Q: What does r2SCAN give for interstitial phosphorus diffusion in corundum Al2O3 (R-3c) (5+ charge state) (remark: r2SCAN's barrier changed by +0.91 eV from the smaller supercell to the larger, so it may not be converged in the cell's size)?
A: The energy barrier for three-dimensional migration is 3.81 eV.

Q: What does r²SCAN with HSE06 band edges give for a vacant titanium site (Va_Ti) in tetragonal O5S2Tb2Ti2 (I4/mmm)?
A: The no. of unpaired e⁻ (charge -3) is 1 and the no. of unpaired e⁻ (charge -4) is 0.00.

Q: What does r2SCAN give for phosphorus-site sulfur paired with phosphorus-site oxygen (S_P–O_P) in GaP (gallium phosphide) (remark: the host may rearrange around O_P–S_P(0))?
A: The metastable ε(+/0) − Ev is 0.32 eV.

Task: estimate the r²SCAN with HSE06 band edges result for Mg on Ga's site in GaAl3As4 (P-43m) (in the growth that favours it most).
Answer: defect formation energy at mid-gap 0.35 eV